- Hg3ZnSeTe3 [Pmm2]: Stillinger-Weber (force field) (remark: without LO-TO splitting) highest-frequency Γ mode without LO–TO splitting 260 cm⁻¹
- cubic Laves phase NbCr2: DFT-PBEsol (remark: without LO-TO splitting) highest-frequency Γ mode without LO–TO splitting 419 cm⁻¹
- tetragonal cesium lithium magnesium telluride (CsLiMgTe2) [I-4m2, No. 119]: PET-MAD-S 1.6+D3(BJ) (machine-learned potential) (remark: without LO-TO splitting) highest-frequency Γ mode without LO–TO splitting 319 cm⁻¹
- rhombohedral BaSb2B2O7 [R32, No. 155]: DFT-r2SCAN (remark: without LO-TO splitting) highest-frequency Γ mode without LO–TO splitting 1010 cm⁻¹